First-principles data

r²SCAN gives the (1 1̄ 0) face of Ag₈CuMg₁₅Ga₇TiS₃₂ in P1 a surface energy of 0.58 J/m².
r2SCAN+rVV10 predicts that RbNaLi₆Si₈O₂₀ in P2/m has a volume of 12.6 Å³ per atom.